Task: estimate the r²SCAN result for monoclinic KC2N2I in C2/m, no. 12.
Answer: minimum first-shell coordination distance d_min of K 2.846 Å and largest K–ligand distance in the first coordination shell 2.908 Å

Q: What does r²SCAN give for tetragonal KAu2P in I-42d, no. 122 (+1.5% biaxial strain in the (001) plane, other dimensions held) (remark: doubtful)?
A: The minimum first-shell coordination distance d_min of K is 3.692 Å.